Simulation summary

HSE gives Cl1 F3 Th1 in P-6m2 a calculated minimum direct band gap of 6.03 eV and a calculated density of 6.12 g/cm³.
GGA-PBE predicts that Ag1 Au1 O6 P2 in Cm has a calculated minimum direct band gap of 2.58 eV.